r²SCAN run on Ta3Zn (space group #225) finished: cell volume per atom = 17.1 A^3/atom